Computed values

[HSE06 hybrid DFT] Cs2PdTe2 (space group Pbam): computed largest Eg near the Fermi energy = 1.677 eV, computed highest occupied to lowest unoccupied eigenvalue gap = 1.677 eV
[PBE0] monoclinic Cs2CaZn2Se2S2 (space group C2/m): Hill shear modulus = 16.70 GPa, VRH Young's modulus = 41.31 GPa, maximum phonon frequency at Γ (simulation cell) = 260.5 cm^-1, ν_VRH = 0.237, polycrystalline longitudinal elastic wave velocity vl = 3.373 km s⁻¹, transverse sound velocity vt of the polycrystalline aggregate = 1.980 km s⁻¹
[N12] trigonal PdNi3GeSi (space group P3m1), gold on the palladium site, sublattice concentration 1/6: near-Fermi-level density of states (DOS, window half-width ≈ 0.4 eV) = 0.490 states/eV per atom
[DFT (PBEsol)] monoclinic Cs3Na5Te8 (space group Cm): mass density = 4.285 g/cm³, average nearest-neighbor distance = 3.209 angstrom, unit-cell parameter a = 13.30 angstrom, cell parameter along the b axis = 9.529 angstrom, lattice parameter c = 9.397 angstrom, cell angle beta (conventional cell) = 92.99 degrees
[PBEsol+DMFT] hexagonal Fe6BGe2 (space group P-62m), silicon on the germanium site, sublattice concentration 1/6: maximum long-time d-shell magnetic moment in the paramagnetic phase = 1.695 μ_B, largest unscreened (instantaneous) d-shell local moment = 2.235 μ_B
[PBEsol+D3(BJ)] monoclinic In2Al3P5 (space group C2) (remark: doubtful: it includes the strain energy of another functional's geometry): formation energy from the elements = -0.36 eV atom⁻¹
[r2SCAN+rVV10] SrPd3P (space group Pm), Se substituting for P, 1 in 6: near-Fermi-level density of states (DOS, window half-width ≈ 0.4 eV) = 0.316 states/eV per atom
[r2SCAN meta-GGA] MoPt6Ni5, slab cut parallel to the (001) plane, t_film ≈ 11 Å, surface ∥ parent {110}_tet, Pd replacing the outermost Ni: net magnetization = 0.26 μB per atom
[r2SCAN+rVV10] tetragonal LaMn12 (space group I4/mmm), molybdenum on the manganese site (14-fold site), 4.17% Mo doping (remark: doubtful: the run may have ended in a false, metastable or unconverged electronic or spin state): near-Fermi-level density of states (DOS, window half-width ≈ 0.4 eV) = 0.999 states/eV per atom, near-EF spin polarization = -53.46 %, M_tot per cell = 79.75 μ_B, highest spin magnetic moment among all atomic sites = 3.881 μ_B
[DFT (PBEsol)] trigonal VMo3Ga2C2 (space group P3m1): c33 = 320.3 GPa, c44 = 146.7 GPa, ν_VRH = 0.266, polycrystalline longitudinal elastic wave velocity vl = 6.465 km s⁻¹, transverse sound velocity vt of the polycrystalline aggregate = 3.649 km s⁻¹, Debye temperature from elastic wave velocities = 518.9 K
[TM] cubic TiTaCr4 (space group F-43m), scandium on the titanium site, sublattice concentration 1/4: near-Fermi-level density of states (DOS, window half-width ≈ 0.4 eV) = 0.649 states/eV per atom
[WC] tetragonal Na2AgCl3 (space group I4/mmm): hole effective mass mh* harmonically averaged over directions = 0.738 m_0
[mBEEF] hexagonal PbAt2 (space group P63mc): computed minimum direct energy gap = 1.827 eV
[DFT (PBEsol)] Li2Ti3O7 (space group P21/m), In substituting for Ti (site 3 of 3), 1 in 12: substitution energy E_sub = 7.18 eV
[MS1] tetragonal Pd4Ni (space group I4/mmm), (001) facet, thickness t = 9.3 Å (remark: doubtful: it includes the strain energy of another functional's geometry): surface energy per unit area = 1.70 J m⁻²
[DFT-LDA] rhombohedral CsRb2Au3As2 (space group R-3m): computed largest Eg near the Fermi energy = 1.131 eV, computed highest occupied to lowest unoccupied eigenvalue gap = 1.131 eV
[HSE12] monoclinic BaV3O8 (space group P21/m): computed highest occupied to lowest unoccupied eigenvalue gap = 3.537 eV, highest spin magnetic moment among all atomic sites = 0.780 μ_B
[SG4] monoclinic FeNiSb6 (space group C2/m), neutral vacant antimony site (site 3 of 4), 32-atom supercell, elemental reference states (remark: doubtful: it includes the strain energy of another functional's geometry): formation energy E_f = 3.15 eV
[HSE03] tetragonal RhAgAuZn3 (space group I4/mmm): volume per atom = 15.1 Å³/atom
[DFT (PBEsol)] monoclinic PtPd2Ag6 (space group C2/m), gold on the silver site (next to 8 Ag, 1 Pd and 3 Pt), 8.33% Au doping: near-Fermi-level density of states (DOS, window half-width ≈ 0.4 eV) = 0.349 states/eV per atom
[HISS] monoclinic Ti2Se (space group C2/m), (001) facet, thickness t = 9.1 Å: near-Fermi-level density of states (DOS, window half-width ≈ 0.2 eV) = 0.410 states/eV per atom
[rVV10] trigonal Li2PdBr6 (space group P-31m), freestanding sheet, 2L: conduction band minimum below the vacuum level = 6.02 eV
[DFT (PBEsol)] rhombohedral Y4Zn3In (space group R-3m), mercury on the indium site, sublattice concentration 1/4: substitution energy E_sub = -0.07 eV
[r2SCAN meta-GGA] orthorhombic Pt3Cu2In (space group Cmmm): near-Fermi-level density of states (DOS, window half-width ≈ 0.4 eV) = 0.378 states/eV per atom